First-principles data

trigonal BiMgZnAlTe₂ (P3m1, No. 156)
functional: r2SCAN+rVV10
net magnetic moment: 0.00 μB/atom